ordered Sc₀.₅Ga₀.₅N (R3̄m)
functional: WC
harmonic average of the effective mass of holes over crystal directions: 0.639 m0

Cd₆SSe₅ (Cm)
functional: PBE0
calculated band gap: 2.2 eV